DFT results

| Crystal | Symmetry | Case | Theory | DOS within ~0.2 eV of E$_{F}$ [states/eV per atom] |
|---|---|---|---|---|
| Ti5WCo4 | P4/mmm | at 4 GPa | mTASK | 0.869 |
| permingeatite (Cu$_{3}$SbSe$_{4}$) | - | - | LDA | 0.323 |